Calculated properties

formula & symmetry & system & theory & remark & result \\
\hline
cubic Ca$_2$MnO$_6$Zr & Fm-3m & - & DFT-r2SCAN & not the ground state & lowest optical phonon at the zone centre (negative if imaginary) -209.3 cm⁻¹ \\
rhombohedral Mo$_2$V$_3$ & R-3m & -2.25% [0001] uniaxial strain & AM05 & - & volume 13.7 Å³/atom \\
hexagonal GaSn$_2$Ti$_6$ & P-62m & - & DFT-r2SCAN & - & lattice constant a 7.264 Å; lattice constant c 3.575 Å; density 6.042 g/cm³; mean distance to the nearest neighbour 2.688 Å \\
tetragonal AlBaCd & I4/mmm & fixed BaMgAl cell & WC & - & density of states within about 0.2 eV of the Fermi level 0.658 states/eV per atom \\
rhombohedral Br$_6$HfHg & R-3 & fixed HgHfCl$_6$ cell & DFT-PBEsol & - & theoretical smallest direct gap 1.676 eV \\
hexagonal Sc$_3$Si & P6$_3$/mmc & - & DFT-r2SCAN & - & formation energy -0.42 eV/atom \\
Hg4ZnS5 & R3m & - & PET-MAD-S 1.6 (machine-learned potential) & - & shear modulus (Hill average) 15.49 GPa; Young's modulus (Hill average) 42.63 GPa; elastic constant C11 78.01 GPa; elastic constant C12 44.92 GPa; elastic constant C13 42.70 GPa; elastic constant C33 101.0 GPa \\
tetragonal Ta$_3$VW$_2$ & P4/mmm & - & PET-OMat-S (machine-learned potential) & - & shear modulus (Hill average) 49.73 GPa; Young's modulus (Hill average) 138.4 GPa; elastic constant C11 298.0 GPa; elastic constant C12 167.4 GPa; elastic constant C13 170.8 GPa; elastic constant C33 298.7 GPa \\
orthorhombic SiZn$_2$ & Immm & - & DFT-HSE06 & - & theoretical band gap 0.00 eV \\
rhombohedral Mg$_2$Pb$_2$S$_5$Sn & R3m & - & DFT-r2SCAN & without LO-TO splitting & highest zone-center phonon 325 cm-1 \\
rhombohedral Ag$_3$Bi$_2$K$_3$ & R-3m & - & r2SCAN+D3(BJ) & - & volume 30.9 Å³/atom \\
cubic PdPtScSn & F-43m & - & DFT-r2SCAN & - & density 11.00 g/cm³; mean distance to the nearest neighbour 2.836 Å; lattice constant a 6.550 Å; mean distance from the Pt site to its 8 nearest neighbours 2.836 Å \\
cubic La$_2$MgSr & Fm-3m & - & DFT-PBEsol & - & elastic constant C44 28.56 GPa; Drude plasma energy (mean over directions) 3.014 eV; resistivity times mean free path, ρλ (mean over directions) 19.89 10⁻¹⁶ Ω m²; Poisson's ratio (Hill average) 0.300 \\
rhombohedral AgAu$_3$Zn$_4$ & R-3m & sheared by +2.25% between the [0001] and [11-20] axes & r2SCAN+D3(BJ)-ATM+SOC & - & theoretical band gap 0.00 eV \\
orthorhombic BCRu$_4$Sc$_2$Si$_2$ & Amm2 & - & DFT-PBEsol & - & volume 13.1 Å³/atom \\
BiSbTe2I2 & Pm & - & MACE-MPA-0+D3(BJ) (machine-learned potential) & - & volume 36.0 Å³/atom \\